Calculated properties

| formula | space group | system | method | remark | cleavage energy E<sub>cl</sub> [J m-2] |
|---|---|---|---|---|---|
| MgP2TiS6 | C2 | sheet, 2 layers | PBE+rVV10L | not the ground state; doubtful: it includes the strain energy of another functional's geometry | 0.2 |
| BiSbTe<sub>3</sub> | #12 | two-dimensional (2D) nanosheet, 2 layers | PBE+D3(BJ) | - | 0.5 |
| ordered Sb<sub>2</sub>S<sub>1.5</sub>Te<sub>1.5</sub> | #8 | two-dimensional (2D) nanosheet, 2 layers | PBE+D3(BJ) | - | 0.4 |
| tetradymite-type Bi<sub>2</sub>Te<sub>2</sub>Se | #166 | two-dimensional (2D) nanosheet, 1 layer | PBE+D3(BJ) | - | 0.4 |
| PbSnSe<sub>2</sub>Te | #160 | two-dimensional (2D) nanosheet, 2 layers | rVV10 | - | 0.5 |
| ordered In<sub>0.5</sub>Ga<sub>0.5</sub>S | #160 | two-dimensional (2D) nanosheet, 1 layer | PET-OMAD-S+D3(BJ) (machine-learned potential) | - | 0.4 |
| WSTe | #160 | two-dimensional (2D) nanosheet, 2 layers | MACE-MPA-0+D3(BJ) (machine-learned potential) | - | 0.8 |
| PbSnI6 | R3 | sheet, 2 layers | rev-vdW-DF2 | - | 0.2 |
| Bi<sub>4</sub>Sb<sub>2</sub>Te<sub>9</sub> | #12 | two-dimensional (2D) nanosheet, 1 layer | PBE+D3(BJ) | - | 0.4 |
| Sb<sub>4</sub>As<sub>3</sub>Br<sub>3</sub> | #12 | two-dimensional (2D) nanosheet, 1 layer | PBE+D3(BJ) | - | 0.4 |
| WSSe | #164 | two-dimensional (2D) nanosheet, 1 layer | MACE-MPA-0+D3(BJ) (machine-learned potential) | - | 0.5 |
| GaSBr | #59 | two-dimensional (2D) nanosheet, 1 layer | DFT-LDA | - | 0.3 |
| Tl<sub>2</sub>O | #166 | two-dimensional (2D) nanosheet, 2 layers | rVV10 | - | 0.4 |
| Hf<sub>2</sub>ZrS<sub>4</sub>Se<sub>2</sub> | #12 | two-dimensional (2D) nanosheet, 1 layer | PBE+D3(BJ) | - | 0.4 |
| ordered W<sub>0.5</sub>Mo<sub>0.5</sub>Se<sub>2</sub> | #6 | two-dimensional (2D) nanosheet, 1 layer | SevenNet-0+D3(BJ) (machine-learned potential) | - | 0.6 |
| ordered W<sub>0.5</sub>Mo<sub>0.5</sub>Te<sub>2</sub> | #31 | two-dimensional (2D) nanosheet, 4 layers | DFT-LDA | doubtful: it includes the strain energy of another functional's geometry | 0.2 |
| SnGeSeTe | #26 | two-dimensional (2D) nanosheet, 2 layers | rev-vdW-DF2 | doubtful | 0.5 |
| CdP2SnS6 | R-3 | sheet, 2 layers | DFT-LDA | doubtful: it includes the strain energy of another functional's geometry | 0.3 |
| WMoSSe<sub>3</sub> | #8 | two-dimensional (2D) nanosheet, 1 layer | r2SCAN+D3(BJ) | - | 0.4 |
| InSbSe<sub>3</sub> | #160 | two-dimensional (2D) nanosheet, 2 layers | r2SCAN+D4 | - | 0.3 |
| Sc<sub>2</sub>BiSbSe<sub>4</sub>Te<sub>2</sub> | #8 | two-dimensional (2D) nanosheet, 2 layers | PET-OMat-S+D3(BJ) (machine-learned potential) | - | 0.6 |
| PtSSe | #11 | two-dimensional (2D) nanosheet, 1 layer | PBE+D3(BJ) | - | 0.6 |
| SnSSe | #186 | two-dimensional (2D) nanosheet, 2 layers | DFT-LDA | - | 0.2 |
| ordered W<sub>0.5</sub>Mo<sub>0.5</sub>O<sub>2</sub> | #8 | two-dimensional (2D) nanosheet, 1 layer | PBE+D3(BJ) | - | 0.4 |